Simulation summary

r2SCAN predicts that La2Mg4IrAg (Amm2) has a ρ × λ (worst axis) of 56.9 ×10⁻¹⁶ Ω m².
r2SCAN+rVV10 predicts that URb3Te4 (No. 13) has an abs(m_spin) on U (SOC) of 1.52 Bohr magnetons.
r2SCAN gives Pt4RhCr (No. 70) a per-atom electron population of the occupied Cr(3d) states of 4.8, an occupied Cr 3d band centre relative to E_F of -2.19 eV, a per-atom electron population of the occupied Rh(4d) states of 8.2, an occupied Rh 4d band centre relative to E_F of -2.83 eV, a per-atom electron population of the occupied Pt(5d) states of 8.9 and an occupied Pt 5d band centre relative to E_F of -3.67 eV.
HSE06 predicts that MoNd2N4 (No. 70) (remark: 4f levels left out) has a calculated E_gap of 2.01 eV.
r2SCAN+U shifted to the HSE06 gap predicts that Ti3MnO8 (No. 186) has a direct-transition absorption onset at α = 1 × 10⁴ cm⁻¹ of 3.57 eV, a calculated absorption onset relative to the band gap of 0.00 eV, a direct-transition absorption onset at α = 10 × 10⁴ cm⁻¹ of 3.84 eV, a 589 nm absorption coefficient due to k-conserving transitions of 0.00 per μm and a maximum theoretical PV efficiency for a 0.5-micrometer-thick absorber (direct absorption only) of 1.0 %.
r2SCAN+rVV10 shifted to the HSE06 gap predicts that C18H21O6P (No. 1) has a direct-transition absorption onset at α = 1 × 10⁴ cm⁻¹ of 5.01 eV, a calculated absorption onset relative to the band gap of 0.02 eV, a direct-transition absorption onset at α = 10 × 10⁴ cm⁻¹ of 5.02 eV, a 589 nm absorption coefficient due to k-conserving transitions of 0.00 per μm and a maximum theoretical PV efficiency for a 0.5-micrometer-thick absorber (direct absorption only) of 0.0 %.
r2SCAN+rVV10 predicts that Sr4GaBi4 (P42/nmc) has a ρ × λ (worst axis) of 52.7 ×10⁻¹⁶ Ω m².
r2SCAN gives Nb4AgGaC2 (P-6m2) (remark: metallic, and in good metals electrons carry most of the heat) a Pugh's ratio B/G of 2.24, a v_l of 5.92 km/s, a transverse elastic wave velocity v_t of 3.13 km/s, a Debye sound velocity v_D of 3.50 km/s, a characteristic Debye temperature Θ of 424 K and a glass limit of κ_lat of 1.1 W m-1 K-1.
r2SCAN+rVV10 predicts that Ba2RuPtP (P4/nmm) has a ρ × λ (worst axis) of 119 ×10⁻¹⁶ Ω m².
r2SCAN gives Ac2Fe2Ge2N (C2/m) a ρ × λ (worst axis) of 79.2 ×10⁻¹⁶ Ω m².
r2SCAN+rVV10 gives Cs2PoBr4Cl2 (No. 139) a calculated smallest same-k valence-to-conduction gap with SOC of 2.19 eV.
r2SCAN+U predicts that PaCrSb2O8 (No. 65) has a bare plasma frequency ω_pl of 1.12 eV, an rms Fermi velocity ⟨v_F²⟩^(1/2) of 2.71 ×10⁵ m/s, a ρ_0 × λ of 129 ×10⁻¹⁶ Ω m², a smallest intraband plasma frequency of 0.76 eV, a largest principal value of ω_p of 1.61 eV and a resistivity–mean free path product along the best axis of 65.8 ×10⁻¹⁶ Ω m².
r2SCAN gives V3W2Mo (Cmmm) a 3d-projected local density of states at the Fermi level per eV per vanadium atom of 1.10, a 5d-projected local density of states at the Fermi level per eV per tungsten atom of 0.41 and a 4d-projected local density of states at the Fermi level per eV per molybdenum atom of 0.40.
r2SCAN+rVV10 predicts that C4N5S3 (No. 2) has an energy above the convex hull of 361 meV/atom, a cohesive energy per atom of 5.00 eV/atom and a mass density of 2.18 g/cm3.
r2SCAN gives Au3Pd4Cr (No. 51) a magnetic moment of 0.00 μB per atom.
r2SCAN gives BaHgSe2O8 (No. 148) a VB1–VB2 splitting of 0.11 eV.